Calculated properties

Within BEEF-vdW, the (11-20) surface of SrPdSb [P63/mmc] (6.7 Å film) is found to have a WF of 3.95 eV.
The (110) face of tetragonal Al1 Co4 Ti5 [#123] (6.1 Å thick film) was studied in PBEsol, where its N(E) within ~0.2 eV of E_F equals 0.763 states/eV per atom and its highest spin moment of any atom equals 0.000 μB.
rhombohedral Ba1 Ga4 Pt2 Rh1 [#166] was studied in r2SCAN+SOC, where its N(E) within ~0.4 eV of E_F equals 0.390 states/eV per atom.
Yb2O2Se [P-3m1] was studied in M11, where its strong optical absorption onset E_onset at 10 μm⁻¹ equals 9.199 eV, its reflectivity at 589 nm equals 10.02 %, its refractive index at a wavelength of 589 nm equals 1.926, its 589 nm extinction coefficient equals 0.000, its refractive index at a wavelength of 193 nm equals 2.133 and its 193 nm extinction coefficient equals 0.000.
monoclinic Bi2 Sc3 Te1 [#15] was studied in MACE-MPA-0 (machine-learned potential), where its incompressibility equals 59 GPa.
The (110) face of tetragonal Al4 Pd5 Ta1 [#123] (4.2 Å thick film) was studied in PBEsol, where its specific surface energy equals 1.66 J/m2.
A neutral La-on-Mg antisite in SrMgLaIn [F-43m] (32-atom cell) was studied in r2SCAN, where its N(E) within ~0.4 eV of E_F equals 0.678 states/eV per atom.
Within PBEsol, the (100) surface of In2GaAlTe4 [C2] (7.0 Å film) is found to have an IP of 5.21 eV.
The (001) face of monoclinic Au1 Sb1 Sn3 [#14] (17.8 Å thick film) was studied in PBEsol, where its specific surface energy equals 0.38 J/m2.
Within HSE06, the (010) face of orthorhombic In1 La2 [#62] (5.5 Å thick film) (remark: doubtful: it includes the strain energy of another functional's geometry) is found to have a specific surface energy of 0.73 J/m2.
A neutral N interstitial defect in cubic aluminum [#225] (27-atom simulation cell) was studied in r2SCAN, where its maximum host-atom displacement Δr_max equals 0.119 Å.
Within HSE06, tetragonal Ca2 Co1 Mo1 O6 [#87] is found to have a highest spin moment of any atom of 2.692 μB.
monoclinic sodium scandium diphosphate [#5] was studied in r2SCAN (remark: doubtful), where its electron effective mass m* equals 3.15 m_e.
The (001) face of orthorhombic Ca1 Ge1 Mg1 [#62] (12.4 Å thick film) was studied in HSE06, where its EA equals 2.35 eV.
Within PBEsol, Ga substituting for Ge in kesterite Cu2ZnGeS4 [I-4] (1 in 4) is found to have a substitutional energy of -0.63 eV.
A substitutional vanadium impurity at the Cd site in rhombohedral cadmium cyanamide [#166] (12.5% V-doped) was studied in HSE06, where its calculated largest E_g near the Fermi energy equals 2.350 eV, its calculated E_LUMO − E_HOMO equals 2.350 eV, its total spin moment m_s of the cell equals 3 μB and its highest spin moment of any atom equals 2.486 μB.